Computed values

formula; symmetry; system; functional; remark; result
FeCo2Ge; P4/mmm; -; GGA-PBEsol; -; lowest zone-centre optic mode frequency (negative when imaginary) 131.3 cm⁻¹
Ag₄Au₃; Immm; -; EAM (force field); -; lowest zone-centre optic mode frequency (negative when imaginary) 34.82 cm⁻¹
ZnHgSSe; P6₃mc; -; Stillinger-Weber (force field); -; lowest zone-centre optic mode frequency (negative when imaginary) 40.18 cm⁻¹
Hf3Pt5; Pbam; -; GGA-PBEsol; -; lowest zone-centre optic mode frequency (negative when imaginary) 14.67 cm⁻¹
C18H18Br2N2O2; P-1; -; r2SCAN+D3(BJ); -; lowest zone-centre optic mode frequency (negative when imaginary) 35.16 cm⁻¹
layered LiCrO2; R-3m; -0.8% uniaxial strain along [0001]; MACE-MPA-0 (machine-learned potential); not the ground state; lowest zone-centre optic mode frequency (negative when imaginary) 158.4 cm⁻¹
CuNiCoTi; Pmmm; -; SevenNet-0 (machine-learned potential); -; lowest zone-centre optic mode frequency (negative when imaginary) 134.3 cm⁻¹
B₂PAs; R3m; -1.2% biaxial strain in the (10-10) plane; GGA-PBEsol; -; "lowest zone-centre optic mode frequency (negative when imaginary) 174.1 cm⁻¹; average ε_∞ 9.591; n_avg (long-wavelength limit, mean over directions) 3.097"